Computed values

formula, system, method, remark, shortest Ti-Al distance from the solute [Å], Voronoi volume of the Ti solute [Å³]
Ti-doped Σ19(331)[1-10] symmetric tilt GB of fcc Al, "preferred segregation site, areal solute density 1/0.87 nm⁻²", r²SCAN, may depend on the cell's size, 2.75, 15.7